Simulation summary

[r²SCAN+D3(BJ)-ATM] intermetallic Ca2RuZn3 [R-3m], neutral Ca-on-Ru antisite defect (Ca_Ru), 24-site supercell, all Δμ = 0 relative to the elemental phases: E_f = 2.01 eV
[OFR2] tantalum niobium nitride TaNbN [P-3m1]: density of states within about 0.4 eV of the Fermi energy = 0.446 states/eV per atom
[HSE] intermetallic Ta2Nb2Ir5 [Immm] (remark: doubtful: the cells may differ in a second way, such as a distortion that only some of them made, so their differences needn't come from the stated change): density of states within about 0.4 eV of the Fermi energy = 0.358 states/eV per atom, excess enthalpy over a mechanical mixture of I4/mmm Ta4Ir5 and I4/mmm Nb4Ir5 = -11.62 meV/atom
[HSE] AgInSeTe [Cc], (010) surface, 4.4 Å film: calculated smallest valence-to-conduction band gap at the same k-point = 2.526 eV
[HSE] Mn2AuC [P63/mmc], neutral N interstitial, 32-atom cell: density of states within about 0.4 eV of the Fermi energy = 0.329 states/eV per atom, spin polarization near the Fermi level = -14.09 %, total magnetization of the cell = 48.6 μ_B, highest spin moment of any atom = 3.249 μ_B
[HSE] nickel vanadium oxide NiVO4 [C2/c], (110)-oriented surface, film thickness 9.0 Å: net magnetic moment μ = 0.33 μB/atom
[r²SCAN+D3(BJ)] ZrTeS4, neutral Zr-on-Te antisite defect (Zr_Te) in a sheet, simulation box of 36 atoms: EA = 4.80 eV
[r²SCAN] Sc4CSe3 [Cmmm]: θD from the mean sound velocity = 467.6 K
[GGA-PBEsol] RuNi [P3m1], (11-20) surface, 5.3 Å film: electron work function = 4.56 eV
[HSE] sodium lithium bismuth bromide NaLi2BiBr6 [R3], neutral vacancy on the Na sublattice (V_Na), 40-site supercell, all Δμ = 0 relative to the elemental phases (remark: doubtful: it includes the strain energy of another functional's geometry): E_f = 4.61 eV
[GW (G₀W₀@r²SCAN)] Mo4SSe4Te3 [Cm], neutral Mo-on-Se antisite defect (Mo_Se) (site 4 of 4), simulation box of 24 atoms: calculated width of the largest electronic gap close to EF = 0.465 eV, calculated E_LUMO − E_HOMO = 0.465 eV
[HSE] niobium tungsten silicide Nb2WSi6 [C222], neutral Nb-on-W antisite defect (Nb_W), 36-site supercell, all Δμ = 0 relative to the elemental phases (remark: doubtful: it includes the strain energy of another functional's geometry): E_f = -0.98 eV
[HSE] scandium vanadium indium nitride Sc2VInN [P4/mmm], neutral vacancy on the In sublattice (v_In), 30-site supercell, all Δμ = 0 relative to the elemental phases (remark: doubtful: it includes the strain energy of another functional's geometry): E_f = 2.78 eV
[r²SCAN+SOC] intermetallic La2AuCu2 [P4/mbm]: density of states within about 0.4 eV of the Fermi energy = 0.727 states/eV per atom
[r²SCAN] Zn3Mo2O9 [P21/m], Ti substituting for Zn (site 2 of 3), 1 in 6: total magnetization of the cell = 2 μ_B, highest spin moment of any atom = 0.644 μ_B
[SCAN+rVV10] hafnium zirconium molybdenum silicide Hf3ZrMo4Si4 [Pm] (remark: doubtful: it includes the strain energy of another functional's geometry): excess enthalpy over a mechanical mixture of Pnma HfMoSi and Pnma ZrMoSi = 1.199 meV/atom
[HSE] CdZn3S3Se [Cm]: calculated band gap = 2.62 eV
[r²SCAN] CsCl-type RhIn [Pm-3m], Si substituting for Rh, 1 in 16: lattice constant a = 3.216 Å, average nearest-neighbor distance at the 8-coordinate dopant site = 2.827 Å, per-atom volume change ΔV/V0 = 1.077 %
[r²SCAN] La2Pt3InSi4 [P-4m2], neutral Pt-on-Si antisite (site 2 of 3), 30-atom cell, from the pure elements: E_f = 1.01 eV
[LDA] barium calcium arsenide BaCaAs2 [P-6m2], (11-20)-oriented surface, film thickness 7.1 Å (remark: doubtful): electron work function = 2.87 eV
[PET-OMat-S (machine-learned potential)] (100) intermetallic TaW4 surface [I4/m], film thickness 10.7 Å: γ_surf = 3.45 J/m2
[LDA] Mg2Al2Se3Te2 [P-3m1], 2D sheet, 2 monolayers: EA = 3.14 eV
[HSE06+D3] Hf3Zr2S8Te2 [Cm], 2D sheet, 1L: EA = 4.88 eV
[LAK] Ca5As4P4 [C2/m], neutral vacancy on the Ca sublattice (V_Ca) (site 2 of 3), simulation box of 26 atoms: calculated width of the largest electronic gap close to EF = 0.949 eV